DFT results

[transition-state theory on rev-vdW-DF2//r2SCAN+rVV10] TiN(111), with a full layer of O in the places of the next N, and H on one O in three, carrying the product of O-H* + Ru(dmbd)(CO)3 → O-Ru(CO)3(dmbd·H)*, reaction Ru(CO)3(dmbd·H)* + H2 → Ru(CO)2(dmbd·H)(H2)* + CO, 0.93 nm² cell, gas at 10 Pa (remark: not checked against measurements): log10 of the reaction probability per collision (250 °C) = -7.1
[transition-state theory on r2SCAN+rVV10] clean Rh(111), reaction [C5H14NSi]* + HfCl4 → Cl* + [C5H14NSi]HfCl3* at a full inhibitor layer of (dimethylamino)trimethylsilane (bound by SiMe3(NMe2) → SiC5H14N* + ½ H2; 2.0 per nm²), 0.99 nm² cell, gas at 10 Pa (remark: not checked against measurements; r2SCAN+rVV10's magnetism here may be an artefact; the product can fall back, so it assumes a further step that takes 1 s; with estimated vibrations): log10 of the net rate per site in s⁻¹, ignoring competing reactions (150 °C) = -13.2, log10 of the net rate per site in s⁻¹, ignoring competing reactions (250 °C) = -13.1, log10 of the net rate per site in s⁻¹, ignoring competing reactions (350 °C) = -13.0
[transition-state theory on rev-vdW-DF2//r2SCAN+rVV10] a-SiO2 slab with 4.1 surface OH per nm², H2 adsorbed on a full inhibitor layer of CF3COOH (bound by CF3COOH + OH* → C2O2F3* + H2O; 3.4 per nm²), 1.45 nm² cell (remark: r2SCAN+rVV10 missed its lab check on layers' densities and losses; one patch of a glass that a learned potential made; the slab has a lower form): Arrhenius activation energy of molecular desorption (250 °C) = 0.02 eV, log10 of the rate constant of molecular desorption in s⁻¹ (150 °C) = 12.4, log10 of the rate constant of molecular desorption in s⁻¹ (250 °C) = 12.5, log10 of the rate constant of molecular desorption in s⁻¹ (350 °C) = 12.5, log10 of the rate constant of molecular desorption in s⁻¹ (450 °C) = 12.5
[transition-state theory on ωB97M-V//r2SCAN+rVV10] amorphous Al2O3 with 7.2 OH per nm², reaction GaCl3 → GaCl2* + Cl* at a full inhibitor layer of aniline (bound by aniline + OH* → C6H6N* + H2O; 4.5 per nm²), 1.11 nm² cell, gas at 10 Pa (remark: not checked against measurements; in the adsorbed product the ligand only bridges to the surface; one patch of a glass that a learned potential made; the product can fall back, so it assumes a further step that takes 1 s; the slab has a lower form; with estimated vibrations): log10 of the net rate per site in s⁻¹, ignoring competing reactions (150 °C) = -11.4, log10 of the net rate per site in s⁻¹, ignoring competing reactions (250 °C) = -11.8, log10 of the net rate per site in s⁻¹, ignoring competing reactions (350 °C) = -12.1
[r2SCAN+rVV10] silicon (100)-(2×1) surface in which every dimer carries one OH group and one hydrogen atom (OH always on the same side of the row), reaction O-H* + MoOCl4 → O-MoOCl3* + HCl, 1.18 nm² cell (remark: other bonds change too): H-Cl distance at the transition state (a bond that the reaction forms) = 1.52 Å, Mo-O distance at the transition state (a bond that the reaction forms) = 2.00 Å, O-H distance at the transition state (a bond that the reaction breaks) = 1.23 Å, Mo-Cl distance at the transition state (a bond that the reaction breaks) = 3.12 Å, lower bound on the transition state's imaginary frequency = 402 cm-1, zero-point correction to the transition-state energy (relative to the separated reactants) = -0.09 eV
[r2SCAN+rVV10] β-Si3N4(0001) with 6.0 OH and 6.0 NH per nm², carrying the product of O-H* + Ru(EtCp)(NC4H4) → O-Ru(EtCp)* + pyrrole, H2 adsorbed, 1.50 nm² cell (remark: the slab has a lower form): change in the cell's dipole moment on adsorption (positive if its positive end points outward) = 0.13 e Å, zero-point correction to the adsorption energy = 0.15 eV, harmonic entropy of adsorption (250 °C, 1 bar) = -120 J/(mol K)
[transition-state theory on r2SCAN+rVV10] clean W(110), reaction Mo(cht)(CO)3 → Mo(cht)(CO)2* + CO* (Mo(cht)(CO)3 = tricarbonyl(cycloheptatriene)molybdenum) at a full inhibitor layer of butanal (bound by butanal → C4H7O* + ½ H2; 4.0 per nm²), 1.48 nm² cell, gas at 10 Pa (remark: not checked against measurements; from a constrained structure, not a true saddle; the inhibitors move aside, over an unknown barrier; the product can fall back, so it assumes a further step that takes 1 s; with estimated vibrations): log10 of the net rate per site in s⁻¹, ignoring competing reactions (150 °C) = -16.1, log10 of the net rate per site in s⁻¹, ignoring competing reactions (250 °C) = -14.0, log10 of the net rate per site in s⁻¹, ignoring competing reactions (350 °C) = -13.9
[ωB97M-V//r2SCAN+rVV10] (2×1)-reconstructed Si0.5Ge0.5(100) with each dimer atom capped by one H, reaction Si-H* + Si3H8 → Si-SiH(SiH3)2* + H2, 1.22 nm² cell (remark: r2SCAN+rVV10 missed its lab check on barriers; one random arrangement of the alloy): activation barrier (from the adsorbed state) = 2.49 eV, transition-state energy (relative to the separated reactants) = 1.87 eV
[r2SCAN+rVV10] bare cubic TaN(100), distorted, reaction MoO2(acac)2 → C10H13MoO6* + H* (by C-H scission, with the H going to the surface's N; MoO2(acac)2 = bis(acetylacetonato)dioxomolybdenum), 1.54 nm² cell (remark: not checked against measurements; a structure isn't fully relaxed; other bonds change too; the ideal slab's distortion is peculiar to this cell): reaction energy (from the separated reactants to the adsorbed products) = -7.98 eV
[transition-state theory on optB88-vdW//r2SCAN+rVV10] bare Ru(0001), reaction Ru(acac)3 → Ru(acac)2* + acac* (Ru(acac)3 = tris(acetylacetonato)ruthenium) at a full inhibitor layer of aniline (bound by aniline → C6H6N* + ½ H2; 1.9 per nm²), 1.57 nm² cell, gas at 10 Pa (remark: not checked against measurements; an unconfirmed saddle; its electronic state is in doubt; with estimated vibrations): log10 of the rate constant of the reaction from the adsorbed state in s⁻¹ (250 °C) = -3.9
[transition-state theory on ωB97M-V//r2SCAN+rVV10] a-HfO2:OH (6.7 per nm²) with O-Ru(cymene)(chd·H)* from the O-H* + Ru(cymene)(chd) step, H2 adsorbed, 1.19 nm² cell, gas at 10 Pa (remark: not checked against measurements; one patch of a glass that a learned potential made): log10 of the equilibrium fractional coverage by the intact molecule, ignoring reactions (250 °C) = -7.6
[transition-state theory on rev-vdW-DF2//r2SCAN+rVV10] clean Cu(111), reaction [C6H6O3P]* + HfCl4 → Cl* + [C6H6O3P]HfCl3* at a full inhibitor layer of phenylphosphonic acid (bound by PhPO3H2 → PC6H6O3* + ½ H2; 4.7 per nm²), 1.48 nm² cell, gas at 10 Pa (remark: not checked against measurements; a higher saddle may lie on the way; from a constrained structure, not a true saddle; includes a rearrangement of the surface; the product can fall back, so it assumes a further step that takes 1 s; with estimated vibrations): log10 of the net rate per site in s⁻¹, ignoring competing reactions (150 °C) = -20.8, log10 of the net rate per site in s⁻¹, ignoring competing reactions (250 °C) = -19.3, log10 of the net rate per site in s⁻¹, ignoring competing reactions (350 °C) = -18.3
[rev-vdW-DF2//r2SCAN+rVV10] Ge(100)-(2×1) with H-Ge-Ge-H surface dimers (one H per dimer atom), reaction Ge-H* + HfCl4 → Ge-HfCl3* + HCl, 1.28 nm² cell (remark: r2SCAN+rVV10 missed its lab check on barriers): activation barrier (from the adsorbed state) = 1.40 eV, transition-state energy (relative to the separated reactants) = 0.94 eV
[optB88-vdW//r2SCAN+rVV10] clean Mo(110), reaction Si(OH)(OtBu)3 → Si(OtBu)3* + OH* (Si(OH)(OtBu)3 = tris(tert-butoxy)(hydroxy)silane) at a full inhibitor layer of (dimethylamino)trimethylsilane (bound by SiMe3(NMe2) → SiC5H14N* + ½ H2; 2.0 per nm²), 1.54 nm² cell (remark: not checked against measurements; from a constrained structure, not a true saddle; the inhibitors move aside, over an unknown barrier): transition-state energy (relative to the separated reactants) = 0.74 eV, activation barrier (from the adsorbed state) = 1.73 eV, shift of the transition-state energy by the inhibitor (inhibited less uninhibited surface, each at its best site) = 2.46 eV
[optB88-vdW//r2SCAN+rVV10] monoclinic ZrO2(-111), hydroxylated (4.5 bridging OH per nm²), reaction [C4H8O]H* + MoCl5 → [C4H8O]MoCl4* + HCl at a full inhibitor layer of butanal (bound by butanal + H* → C4H9O*; 3.0 per nm²), less one molecule per cell,, 1.33 nm² cell (remark: not checked against measurements; other bonds change too): transition-state energy (relative to the separated reactants) = -1.30 eV, activation barrier (from the adsorbed state) = 0.34 eV, reaction energy (from the separated reactants to the separated products) = -1.98 eV
[rev-vdW-DF2//r2SCAN+rVV10] clean Pt(111), reaction [C4H9O3P]H* + MoO2Cl2 → [C4H9O3P]MoO2Cl* + HCl at a full inhibitor layer of butylphosphonic acid (bound by BuPO3H2 → PC4H10O3* + ½ H2; 4.8 per nm²), 1.67 nm² cell (remark: not checked against measurements): transition-state energy (relative to the separated reactants) = 0.34 eV, activation barrier (from the adsorbed state) = 0.90 eV